According to HSE06, hexagonal Sr2In (space group P-62m) has an arithmetic mean of the Voigt and Reuss shear moduli of 13.31 GPa, an E_Hill of 33.17 GPa, an elastic stiffness constant C11 of 40.57 GPa, an elastic stiffness constant C12 of 14.61 GPa, an elastic stiffness constant C13 of 15.36 GPa and an elastic stiffness constant C33 of 27.57 GPa. At the PET-OMat-S (machine-learned potential) level, Ti4Ga2S (space group C2/m) shows an arithmetic mean of the Voigt and Reuss shear moduli of 43.89 GPa, an E_Hill of 116.9 GPa, a Poisson's ratio (Voigt–Reuss–Hill average) of 0.332, a v_L (polycrystal) of 5.739 km/s, a polycrystalline transverse sound velocity of 2.880 km/s and a θ_D from elastic constants of 379.5 K. At the SevenNet-0 (machine-learned potential) level, monoclinic Rb2LaInTe4 (space group P2/m) shows an arithmetic mean of the Voigt and Reuss shear moduli of 8.25 GPa, an E_Hill of 21.84 GPa, a Poisson's ratio (Voigt–Reuss–Hill average) of 0.324, a v_L (polycrystal) of 2.543 km/s, a polycrystalline transverse sound velocity of 1.299 km/s and a θ_D from elastic constants of 127.0 K. According to PET-OMat-S (machine-learned potential), Lu4GeAsSe2 (space group P2/m) has an arithmetic mean of the Voigt and Reuss shear moduli of 47.91 GPa, an E_Hill of 118.7 GPa, a Poisson's ratio (Voigt–Reuss–Hill average) of 0.239, a v_L (polycrystal) of 3.939 km/s, a polycrystalline transverse sound velocity of 2.307 km/s and a θ_D from elastic constants of 267.1 K.